DFT results

With DFT-r2SCAN, we obtain for HfNbSnC in P6₃mc, no. 186 a CIE L* of 74, an a* value of 0.00, a b* of 2 and a CIELAB chroma of 2. With DFT-r2SCAN, we obtain for CaCu₄Zn in F4̄3m, no. 216 a plasma frequency of 5.53 eV, a vF,rms of 5.43 ×10⁵ m/s and an interconnect figure of merit ρλ of 9.54 ×10⁻¹⁶ Ω m². With r2SCAN shifted to the HSE06 gap, we obtain for SrZnNpO₅ in C2/c, no. 15 a principal index of refraction at λ = 589 nm with vibration direction 9° from c of 2.01, a b-axis refractive index at 589 nm of 2.05 and a refractive index at 589 nm nearly normal to the bc plane of 2.08. With r2SCAN+rVV10, we obtain for C₃H₁₁IN₂ in P2₁/c, no. 14 a calculated min. direct gap (incl. SOC) of 4.71 eV. Calculations on Mg₂Zr₂Ti in I4/mmm, no. 139 with DFT-r2SCAN yield a formation energy from the elements of -0.01 eV per atom. With r2SCAN shifted to the HSE06 gap, we obtain for Cs3CuHg2F9 in C2/m a lowest photon energy with direct absorption coefficient α_dir ≥ 1 μm⁻¹ of 3.66 eV, a calculated blueshift of the absorption onset from the bandgap of 1.00 eV, a lowest photon energy with direct absorption coefficient α_dir ≥ 10 μm⁻¹ of 4.60 eV, a direct absorption coefficient at 589 nm of 0.00 per μm and a limiting efficiency of a 0.5-micrometre-thick solar cell based on the direct absorption spectrum of 1.2 %. Calculations on LaCu2Al10 in Fmmm with DFT-r2SCAN yield an interband contribution to ε2 at 0.5 eV of 149, an interband contribution to ε2 at 0.75 eV of 106, an interband contribution to ε2 at 1 eV of 85, an interband contribution to ε2 at 1.25 eV of 59, an interband contribution to ε2 at 1.5 eV of 43 and an interband contribution to ε2 at 2 eV of 28. Calculations on ScTi₂ in Cmcm, no. 63 with DFT-r2SCAN yield a formation energy from the elements of 0.06 eV per atom. Calculations on Ti₃Ni₁₂Ga in P6̄m2, no. 187 with DFT-r2SCAN yield a volume per atom of 11.3 Å3/atom. With DFT-r2SCAN, we obtain for BaSrPdO₄ in I4mm, no. 107 a volume per atom of 14.7 Å3/atom. With r2SCAN+rVV10, we obtain for BiAs₃ in Pmm2, no. 25 a N(EF) with SOC of 0.10 per eV per atom. With DFT-r2SCAN, we obtain for NdSb₅O₁₂ in R3̄m, no. 166 an electron effective mass mn* (density of states) of 3.6 m0, a 300 K effective density of conduction-band states NC of 1.7e+20 per cm³, an energy separation to the next conduction band of 1.00 eV, a hole effective mass of 2.1 m0, a valence band DOS mass of 7.1 m0 and a NV (300 K) of 4.7e+20 per cm³. Calculations on C13H18N2O4 in P-1 with r2SCAN+rVV10 yield a volume per atom of 8.4 Å3/atom. Calculations on Ni₃Ir₂Pt₂ in C2/m, no. 12 with DFT-r2SCAN yield a bulk modulus of 255 GPa. With r2SCAN+rVV10, we obtain for CeTe₂S in Cmcm, no. 63 an absolute value of the spin moment μS at the Ce site (SOC included) of 0.96 μB. Calculations on ZrIr₅Al₄ in P4/mmm, no. 123 with DFT-r2SCAN yield a CIE L* of 74, an a* value of 1, a b* of 5 and a CIELAB chroma of 5. With DFT-r2SCAN, we obtain for MnPd₄Al in C2/m, no. 12 a volume per atom of 14.6 Å3/atom. Calculations on MnGaO3 in Cmcm with r2SCAN+U yield a volume per atom of 10.5 Å3/atom. Calculations on alpha-Bi₂O₂(SeO₃) with r2SCAN+rVV10 shifted to the HSE06 gap yield a lowest photon energy with direct absorption coefficient α_dir ≥ 1 μm⁻¹ of 4.29 eV, a calculated blueshift of the absorption onset from the bandgap of 0.23 eV, a lowest photon energy with direct absorption coefficient α_dir ≥ 10 μm⁻¹ of 4.78 eV, a direct absorption coefficient at 589 nm of 0.00 per μm and a limiting efficiency of a 0.5-micrometre-thick solar cell based on the direct absorption spectrum of 0.0 %. Calculations on Ag₆Au₃In₂ in C2/m, no. 12 with DFT-r2SCAN yield a reflectivity (450 nm) of 66 %, a reflectivity (550 nm) of 75 %, a reflectivity (633 nm) of 84 % and a reflectivity (650 nm) of 85 %. With DFT-r2SCAN, we obtain for GdV₂Al₂₀ in Fd3̄m, no. 227 a largest sphere-integrated spin magnetisation of 7.06 μB. Calculations on K₄BaV₆O₁₈ in R3c, no. 161 with DFT-r2SCAN yield a mean Bader effective charge QB of K of 0.89 e, a mean Bader effective charge QB of Ba of 1.68 e, a mean Bader effective charge QB of V of 2.25 e and a mean Bader effective charge QB of O of -1.04 e. With r2SCAN+U, we obtain for Y₂NiCoO₆ in R3̄, no. 148 a stiffness coefficient c11 of 307 GPa, a stiffness coefficient c12 of 168 GPa, a stiffness coefficient c13 of 109 GPa, a stiffness coefficient c33 of 265 GPa, a stiffness coefficient c44 of 48.2 GPa and a stiffness coefficient c14 of -16.0 GPa. Calculations on La₂Pd₄AlSn₃ in P4̄m2, no. 115 with DFT-r2SCAN yield a CIE L* of 77, an a* value of -3, a b* of 14 and a CIELAB chroma of 15.